According to ωB97M-V/C-PCM//B3LYP-D4, the aqueous cleavage of the Si-O bond of Si(CH2SiH3)(OH)2-OSiH3 (a cluster model of a low-k film or a silane's monolayer) by HF2⁻ (associative alternative to the lowest reaction path identified, at 1 M etchant with 3 more explicit waters) (remark: this method missed its lab check) has a ΔG‡ at 25 °C (maximum rise in G from the reactants or any prior minimum) of 83.5 kJ/mol.